First-principles data

1. monoclinic ZrO$_{2}$ [P2$_{1}$/c], $\mathrm{Ca_{Zr}}$–$\mathrm{F_{O}}$ pair, q = -1, 3-fold coordinated O site, host O–Zr bond lengths 2.05–2.16 Å: r2SCAN meta-GGA Bader charge of one O atom 2.2 Å from the defect center -1.35 e, average Bader charge of 2 O atoms 2.4 Å from the defect center -1.29 e, Bader charge of one O atom 2.7 Å from the defect center -1.36 e, Bader charge of one Zr atom 2.8 Å from the defect center 2.66 e, Bader charge of one O atom 2.9 Å from the defect center -1.35 e, Bader charge of one Zr atom 3.1 Å from the defect center 2.66 e